First-principles data

B2GP-PLYP-D3(BJ)//ωB97X-D3(BJ) run on gas-phase dissociative electron attachment e⁻ + TeCl(NHMe) → TeCl⁻ + NHMe (remark: not checked against measurements) finished: thermochemical reaction threshold ΔE(0 K) = -0.08 eV
PBE0-D3(BJ)//ωB97X-D3(BJ) run on dissociative electron ionisation of isolated Hf(OH) (products: Hf⁺, OH, 2 e⁻) (remark: not checked against measurements; an atom's spin-orbit lowering may be too small) finished: thermochemical reaction threshold ΔE(0 K) = 12.13 eV